1. PdAl3 [Pnma], (100) surface, 16.8 Å film: DFT-LDA density of states within about 0.2 eV of the Fermi level 0.331 states/eV per atom
2. Al2 P1 Zr6 [P6̄2m], (101̄0) slab, slab thickness = 13.0 Å: MS-B86bl density of states within about 0.2 eV of the Fermi level 0.959 states/eV per atom
3. Ba1 O5 Rh1 Sr2 [Immm], (010) slab, slab thickness = 8.9 Å: r2SCAN meta-GGA density of states within about 0.2 eV of the Fermi level 0.145 states/eV per atom, spin polarisation near the Fermi level -95.03 %, largest spin moment on one atom 0.705 μB
4. Zr₂PbC MAX phase: DFT (PBEsol) density of states within about 0.2 eV of the Fermi level 0.425 states/eV per atom